Crystal & Symmetry & System & Theory & Lowest zone-centre optic mode frequency (negative when imaginary) [cm-1] \\
\hline
ordered In$_{0.75}$Ga$_{0.25}$P$_{0.75}$As$_{0.25}$ & Cm, monoclinic & +2.4% biaxial strain in (001), no Poisson relaxation & GGA-PBEsol & 51.97 \\